Calculated properties

When orthorhombic CaCl₂ (space group #58) is calculated with SCAN, the formation energy from the elements is -2.75 eV atom⁻¹. As measured, it has a formation enthalpy of -795 kJ/mol (hydrophilite, 298 K).